Within r²SCAN+rVV10, NH2(ads) on clean Ru(10-10) (non-dissociative adsorption, θ = 1.09 nm⁻²) is found to have a deformation energy of the surface of 0.11 eV, a deformation energy of the adsorbate of 0.04 eV, an interaction energy of the deformed adsorbate and surface of -3.78 eV, a nonlocal dispersion term of the adsorption energy of -0.17 eV, a zero-point energy change on adsorption of 0.20 eV and a highest harmonic wavenumber of the adsorbate of 3561 cm-1.
Within r²SCAN+rVV10//rev-vdW-DF2, the reaction H2* → 2 H* on Al/Co-terminated CoAl(110) precovered with 14.3 Al per nm² (0.91 nm² cell) (remark: not checked against measurements; an adsorbed state may be short-lived; the slab's lower magnetic state isn't used) is found to have a reaction energy (each species adsorbed separately) of -0.92 eV.
The etch step *OH + *OH → *O + H2O(g) (H2O forming from OH and a neighbouring OH; once the site has reacted with 2 HF) on bare m-HfO2(-111) surface (1.31 nm² supercell) was studied in RPBE//r²SCAN+rVV10 (remark: not checked against measurements; a higher saddle may lie on the way; the initial surface may have a lower form; the reference surface relaxed to a lower form; the saddle covers only a later part of the step; the saddle covers only part of the step), where its reverse barrier (from the adsorbed products) equals 0.43 eV.
Within r²SCAN-D4//ωB97X-D3(BJ), the gas-phase dissociative electron attachment e⁻ + MgCp(OSiMe3) → Mg(OSiMe3)⁻ + Cp (remark: not checked against measurements) is found to have a thermochemical threshold energy at 0 K of 2.13 eV.
solid Mn(C10H27Si3)(C9H21Si2) (C10H27Si3 has SMILES C[Si](C)(C)[C-]([Si](C)(C)C)[Si](C)(C)C, C9H21Si2 has SMILES C[Si](C)(C)C=C[CH-][Si](C)(C)C) (molecular crystal, space group P-1, 2 formula units per primitive cell) was studied in rev-vdW-DF2 (remark: this method missed its lab check on differences between like compounds; probably too high, as the crystal has no thermal expansion or disorder), where its sublimation entropy at 298 K and 1 bar equals 253 J/(mol K).
gaseous BH(NMe2) (name: (dimethylamido)hydridoboron) was studied in G0W0@ωB97X-D3(BJ)//ωB97X-D3(BJ) (remark: not checked against measurements), where its binding energy of occupied level 13 (counted from the highest, with levels of like energy grouped) equals 23.5 eV and its binding energy of occupied level 14 (counted from the highest, with levels of like energy grouped) equals 28.5 eV.
Within r2SCAN, an O atom (bonded to 1 In and 2 Ga at 1.86 to 2.25 Å) in a-In-Ga-O (cation ratio In:Ga = 1:2) (quenched, defect-free, sample ID 6) (remark: such values missed their lab check; a learned potential made the glass) is found to have a quadrupole coupling C_Q of ¹⁷O of 6.01 MHz and a field-gradient asymmetry η of 0.20.
Within r²SCAN ΔSCF on r²SCAN+rVV10 geometries, a C atom (in C9H24HfN3; bonded to 3 H and N; one of 3 alike) of the adsorbed product of the step Hf(NEtMe)4 → Hf(NEtMe)3* + NEtMe* on bare m-ZrO2(-111) surface (θ = 0.75 nm⁻²) (remark: not checked against measurements; the product may have lower forms) is found to have a core-level C 1s binding-energy shift (relative to C bonded to 3 H and N in gaseous Hf(NEtMe)4, a mean over 4 such atoms) of -0.22 eV, an initial-state part of the C 1s shift (relative to C bonded to 3 H and N in gaseous Hf(NEtMe)4, a mean over 4 such atoms) of 0.93 eV and a final-state (screening) part of the C 1s shift (relative to C bonded to 3 H and N in gaseous Hf(NEtMe)4, a mean over 4 such atoms) of -1.15 eV.
Within PBEsol, the band of the symmetric N-H stretch of NH2 bonded to Si (2 modes per cell) at the reacting site after the step N-H* + HfCl4 → N-HfCl3* + HCl on β-Si3N4(10-10) surface terminated with 4.5 NH2 and 4.5 NH per nm² (1.3 nm² surface cell) (remark: the product may have lower forms) is found to have a mean length of the stretching bonds of 1.021 Å.
Within r2SCAN, interstitial C in IrO2 (P42/mnm) (alternative low-energy site, C replacing and ejecting O, 1 O neighbours, displaced O host atoms, 0.46 Å from the closest ideal O position) (remark: not checked against measurements) is found to have a relative energy (above r2SCAN's most stable site, which has C next to 1 O, host O displaced off the lattice sites; without zero-point energy) of 0.11 eV.
Within r²SCAN+rVV10, a C atom (in CO; bonded to O, and to Ti of the surface) of the adsorbed product of the step W(CO)6 → W(CO)5* + CO* on bare TiN(100) (coverage 0.86 per nm²) (remark: the program warned about the relaxation's electronic state; the product may have lower forms) is found to have a bond length C-O of 1.13 Å, a bond length C-Ti (to the surface) of 2.18 Å and a height above the adsorbate-free surface's top heavy atom of 2.1 Å.
Sn at the coincidence interface of Ru(0001) with Ti(0001) (one solute atom per 1.01 nm², matched at 16:13 surface cells, rotated by 13.9°, Ti strained by 2.2% and 2.2%) was studied in RPBE (remark: the same calculation in r2SCAN missed its lab check; an idealized interface, with no sites tried inside the Ti; the conductor would break within itself first), where its Rice-Wang change in the work of separation per solute atom (negative if embrittling) (solute on the Ti fracture surface) equals -1.12 eV.